According to DFT-HSE06, Sn2Se3S in Pmn21 has a theoretical min. direct gap of 1.33 eV, a theoretical Eg (with SOC) of 1.20 eV and a theoretical lowest direct energy gap with spin–orbit effects of 1.24 eV. According to DFT-r2SCAN, Pd5Zn3 in Cmmm has a volume per atom of 14 Å^3/atom.